Computed values

double perovskite MgLa₂GeO₆ by HSE06 -> high-frequency dielectric constant 4.14, min ω_opt(Γ) 39 cm⁻¹, maximum zone-center phonon frequency with LO-TO splitting 732 cm⁻¹
thallium tin sulfide Tl₄Sn₅S₁₂ (P1̄, no. 2) by r²SCAN+rVV10 -> E_form -0.51 eV/atom
Ga(SO4)F (C2/c) by r²SCAN+rVV10 -> E_form -1.92 eV/atom
barium magnesium molybdenum oxide Ba₂MgMoO₆ (Fm3̄m, no. 225) by DD-r²SCANH with spin-orbit coupling -> DD-r2SCANH minimum direct gap minus fundamental gap 0.06 eV
Na5WSbSe2S6 (P2) by r2SCAN -> E_form -0.95 eV/atom
AuZn₈Sb₁₆F₆₃ (Cm, no. 8) by rev-vdW-DF2 -> ρ 4.89 g/cc, ΔE vs. competing phases 39 meV/atom
CaBa₂O₂Br₂ (I4/mmm, no. 139) by r2SCAN -> ρ 4.96 g/cc, ΔE vs. competing phases 51 meV/atom, cohesive energy of the solid 4.89 eV/atom
LaPb₇ intermetallic (P4/mmm, no. 123) by r2SCAN -> volume 30.9 Å³/atom
R-Nb₂O₅ by r²SCAN, with faces that a learned potential relaxed and DFT didn't -> 5 nm particle formation energy from slabs optimized with a machine learning potential rather than DFT -2.779 eV/atom
HfMn₆Sn₆ intermetallic (P6/mmm, no. 191) by r2SCAN -> compression modulus 66 GPa
Li₂GeO₆H₆ (P3̄, no. 147), (101̄0) surface by r²SCAN+rVV10 -> γ_surf 0.41 J/m²
NbO₅P (Pna2₁, no. 33) by r2SCAN -> E_form -2.69 eV/atom